Simulation summary

We ran RPBE on rescaled r2SCAN geometries on cleavage fracture on a (001) plane decorated with S_Si substitutional defects in moly disilicide (space group I4/mmm) (C11b structure, 2.44 S per nm² or 1 per 4 primitive cells of the plane, neutral cell, cut between atomic planes 1.33 Å apart, with Si outermost on both sides) (remark: not checked against measurements) and found that its change in unrelaxed cleavage energy per S atom with respect to the pristine crystal is -2.31 eV, its σ_max of the rigid traction–separation curve (estimated at the r²SCAN peak position) is 27.4 GPa and its relative shift of the maximum traction from the pure-crystal value, estimated at the opening of maximum traction in r2SCAN is -15.0 %.